## Li₅Ca₃Zn₂ in #127
r2SCAN results
bulk modulus: 22 GPa

## Rb₂PaF₇ in #15
r²SCAN+rVV10 results
bulk modulus: 45 GPa

## HfNF in #14
r2SCAN results
bulk modulus: 157 GPa

## NaZnAl in Imma
r2SCAN results
bulk modulus: 46 GPa